## Li3AuZn (space group C2/c)
r²SCAN results
energy of formation: -0.3 eV per atom